Computed values

AcAlF6 (actinium aluminum fluoride) [R-3m] was studied in r²SCAN, where its valence-band separation E_v1 − E_v2 equals 0.49 eV.